DFT results

DFT (r2SCAN) predicts that O-deficient site (V_O) with 2 H added, close to the a-SiO2/a-InGaZnO4 interface (a-InGaZnO4 side of interface 2, d = 6.3 Å) (remark: one site in one model; an unsure charge correction; a lower structure may be missing; includes a wider rearrangement of the stack; its depth differs with its charge; not checked against measurements) has an energy released on binding 2 free H atoms at constant charge +2 of 5.29 eV.